Formula  System  Functional  Remark  Result
amorphous HfO2 with 6.7 OH per 100 Å² of surface  reaction Hf(NMe2)4 → HfC8H24N4(H)* (in which the surface's O-H bond parts, with what it took from the surface in brackets; Hf(NMe2)4 = tetrakis(dimethylamido)hafnium) at a full inhibitor layer of imidazole (bound by imidazole + OH* → C3H3N2* + H2O; 3.3 per nm²), surface cell area 1.19 nm², p = 10 Pa  transition-state theory on HSE06-D3(BJ)//r2SCAN+rVV10  not checked against measurements; from a constrained structure, not a true saddle; one patch of a glass that a learned potential made; the product can fall back, so it assumes a further step that takes 1 s; the true top may be higher; with estimated vibrations  log10 of the net rate per site in s⁻¹ at 150 °C, ignoring competing reactions 0.3; log10 of the net rate per site in s⁻¹ at 250 °C, ignoring competing reactions -3.6; log10 of the net rate per site in s⁻¹ at 350 °C, ignoring competing reactions -6.3
TiN(111) covered by a complete O layer continuing the N sublattice, with H on one third of the O atoms  bis(tert-butylimido)bis(dimethylamido)molybdenum adsorbed, surface cell area 1.62 nm², p = 10 Pa  transition-state theory on r2SCAN+rVV10  not checked against measurements  common logarithm of the fraction of sites occupied by the intact molecule at equilibrium at 250 °C, disregarding reactions -3.2
Ru(0001)-(2×2)-O (0.25 ML, hcp sites)  reaction HfCl4 → HfCl3* + Cl* at a full inhibitor layer of (dimethylamino)trimethylsilane (bound by SiMe3(NMe2) → SiC3H9* + C2H6N*; 1.1 per nm²), in-plane cell area 1.76 nm²  r2SCAN+rVV10  not checked against measurements  ΔE‡ relative to the separated reactants -2.01 eV; activation energy E_a referenced to the adsorbed state 0.27 eV; inhibitor-induced shift in transition-state energy (inhibited minus uninhibited surface, each at its best site) 0.30 eV; energy of the adsorbed products relative to the separated reactants -2.05 eV
amorphous SiO2 with 4.1 F per nm²  reaction MoOCl4 → MoOCl3* + Cl*, 1.45 nm² cell, gas at 10 Pa  transition-state theory on r2SCAN+rVV10  this method missed its lab check on sticking probabilities; one patch of a glass that a learned potential made; the slab has a lower form; with estimated vibrations  base-10 logarithm of the Arrhenius A factor for reaction from the adsorbed precursor state in s⁻¹ at 250 °C 12.1; log10(k/s⁻¹) from the adsorbed state at 250 °C -13.8
bare W(110)  (diisopropylamino)silane adsorbed on a full inhibitor layer of butanethiol (bound by BuSH → C4H9S* + ½ H2; 6.1 per nm²), less one molecule per cell,, 1.48 nm² cell  r2SCAN+rVV10  the reference layer relaxed to a lower form  nearest-neighbor distance from the molecule's Si to inhibitor H 2.67 Å; z-position of the precursor Si relative to the top heavy atom of the undisturbed layer 1.0 Å; adsorbate net charge from Bader analysis 0.01 e
bare copper(111)  reaction [C2H3O2]* + HfI4 → I* + [C2H3O2]HfI3* at a full inhibitor layer of acetic acid (bound by AcOH → C2H3O2* + ½ H2; 6.7 per nm²), less one molecule per cell,, surface cell area 1.48 nm², p = 10 Pa  transition-state theory on optB88-vdW//r2SCAN+rVV10  not checked against measurements; from a constrained structure, not a true saddle; the top may be a constrained point on the way into the layer; with estimated vibrations  log10 of the net rate per site in s⁻¹ at 150 °C, ignoring competing reactions -2.2; log10 of the net rate per site in s⁻¹ at 250 °C, ignoring competing reactions -2.0; log10 of the net rate per site in s⁻¹ at 350 °C, ignoring competing reactions -1.8